DFT results

GeSi5W3 (Fmm2)
functional: optB86b-vdW
density of states within about 0.4 eV of the Fermi level: 0.143 states/eV per atom

Hg3MgSe2Te2 (Pmm2), point defect Cu_Hg (next to 2 Se and 2 Te), 1 in 12
functional: HSE
remark: doubtful: it includes the strain energy of another functional's geometry
substitution energy: 0.72 eV

Co5PtAl6 (Cmmm)
functional: GGA-PBEsol
density of states within about 0.4 eV of the Fermi level: 0.502 states/eV per atom
spin polarisation near the Fermi level: 22.16 %
largest spin moment on one atom: 0.354 μB

C3Sc4 (I-43d)
functional: GGA-PBEsol
volume: 13.0 Å³/atom

Br6Cs2U (Fm-3m)
functional: HSE
remark: doubtful
computed widest gap near the Fermi level: 3.019 eV

Au4NiZn3 (P4/mmm)
functional: r²SCAN
lattice constant a: 3.148 Å
lattice constant c: 12.22 Å
density: 14.30 g/cm³
mean distance to the nearest neighbour: 2.685 Å
shortest distance between two atoms: 2.656 Å

tetragonal SiS2 (I-42d), Ga substituting for Si, 1 in 8
functional: r²SCAN
remark: doubtful: the moment doesn't fit the electron count, so bands are partly filled on this k-mesh
net spin moment of the cell: 0.713 μB
largest spin moment on one atom: 0.064 μB

Ca2Pd3Si (R-3m), neutral point defect v_Ca, 24-atom cell, from the pure elements
functional: MS0
remark: doubtful: it includes the strain energy of another functional's geometry
formation energy: 1.42 eV

B2FeO4 (C2/c), neutral point defect B_Fe, 28-atom cell
functional: r²SCAN+rVV10
remark: not the ground state
net spin moment of the cell: 11 μB
largest spin moment on one atom: 3.575 μB

Zr2Mo2C3 (R3m)
functional: HSE
density of states within about 0.4 eV of the Fermi level: 0.443 states/eV per atom

PSiTa, (100)-oriented film, about 8 Å thick (on the ordered crystal's own axes)
functional: HSE
computed band gap: 0.00 eV

NaAgInGaTe4 (I-4)
functional: r²SCAN
formation energy: -0.50 eV/atom

AlCuSSe (010) surface (Cc), 11.5 Å film
functional: GGA-PBEsol
computed smallest direct gap: 1.712 eV

Si4TaW (P4/mmm)
functional: MS0
remark: doubtful: it includes the strain energy of another functional's geometry
formation energy: -0.17 eV/atom

Al2RhTa (110) surface (P4/mmm), 4.1 Å film
functional: r²SCAN
mean distance to the nearest neighbour: 2.558 Å
distance between the film's outermost nuclei: 2.172 Å
shortest distance between two atoms: 2.509 Å

Co4NiRu3 (P-4m2)
functional: r²SCAN
net magnetic moment: 1.27 μB/atom